DFT results

Calculations on AZTS (P-42m) (P-42m chemical order, 33% hetero-pairs) with LAK yield a calculated E_gap of 0.00 eV.
With HSE06+D3(BJ), we obtain for C12H8AuN5O3 (C2) (biaxial ε∥ = -1.5%, (001) plane) a calculated E_gap of 2.32 eV.
Calculations on In8GaSi (P1) with HSE06 hybrid DFT yield a calculated E_gap of 0.00 eV.
With HSE06 hybrid DFT, we obtain for Ni5Al3 (P3m1) (spins ferromagnetic) a calculated E_gap of 0.00 eV.